First-principles data

Compound & Symmetry & Case & Theory & Remark & Result & observed \\
\hline
CaAuLi & Imm2 & at 1.5 GPa & r2SCAN & - & lowest ω$_{opt}$(Γ) (< 0 if imaginary) 54.56 cm-1 & - \\
tetragonal rubidium silver chloride Rb$_2$AgCl$_7$ & I4/mmm & - & r2SCAN & - & volumetric mass density 2.925 g/cm3; average nearest-neighbor distance 2.599 Å; unit cell dimension a 7.589 Å; unit-cell edge length c 10.39 Å; average distance between Rb and its 12 nearest neighbours 3.770 Å & - \\
tetragonal PbTiO$_3$ & P4mm & - & r2SCAN & doubtful: two programs disagree under PBEsol & unit-cell edge length c 4.486 Å & a = 3.904, c = 4.152 Å (tetragonal perovskite, 300 K) \\
tetragonal intermetallic AuCuGa$_4$ & P4/mmm & - & r2SCAN & - & c-axis resistivity–mean free path product 12.34 10⁻¹⁶ Ω m² & - \\
Lu2Cl3I3 & P-6 & - & r2SCAN & doubtful & directionally averaged hole effective mass (harmonic mean) 0.475 m_0 & - \\
Cd2ZnTe3 & P3m1 & +1% biaxial strain in the (0001) plane & SevenNet-0 (machine-learned potential) & without LO-TO splitting & highest phonon wavenumber at q = 0 (without LO–TO splitting) 156 cm-1 & - \\
rhombohedral Sb$_2$S$_2$Se & R-3m & - & PET-MAD-S 1.6+D3(BJ) (machine-learned potential) & - & lowest ω$_{opt}$(Γ) (< 0 if imaginary) 56.16 cm-1 & - \\
BaCaZnBiAs & Cmc21 & - & WC & doubtful: it includes the strain energy of another functional's geometry & ΔH$_{mix}$ relative to BaCaZnBi$_2$ (Cmc21) and BaCaZnAs$_2$ (Cmc21) 20.39 meV atom⁻¹ & - \\
rhombohedral intermetallic Ta$_3$W$_2$ & R-3m & - & r2SCAN & - & volumetric mass density 17.72 g/cm3; average nearest-neighbor distance 2.768 Å; unit cell dimension a 4.567 Å; unit-cell edge length c 14.18 Å; mean bond length between the W site and its 8 nearest neighbours 2.785 Å & - \\
tetragonal intermetallic MoZn$_8$ & I4/mmm & - & PBEsol & - & electronic density of states near the Fermi level (within about 0.2 eV) 0.412 states/eV per atom; Voigt–Reuss–Hill shear modulus 50.54 GPa; Young's modulus (Voigt–Reuss–Hill average) 132.8 GPa; stiffness matrix element C11 186.7 GPa; stiffness matrix element C12 69.14 GPa; stiffness matrix element C13 96.47 GPa & - \\
triclinic cadmium magnesium zinc sulfide Cd$_2$MgZn$_3$S$_6$ & P1 & - & LDA & doubtful: it includes the strain energy of another functional's geometry & ΔH$_{mix}$ relative to CdZn$_2$S$_3$ (Cc) and CdMg$_2$S$_3$ (Cc) 4.899 meV atom⁻¹ & - \\
cubic intermetallic MoIr$_7$ & Fm-3m & - & HSEsol & - & electronic density of states near the Fermi level (within about 0.2 eV) 0.567 states/eV per atom; Voigt–Reuss–Hill shear modulus 278.5 GPa; Young's modulus (Voigt–Reuss–Hill average) 682.1 GPa; stiffness matrix element C11 702.3 GPa; stiffness matrix element C12 267.9 GPa; stiffness matrix element C44 328.9 GPa & - \\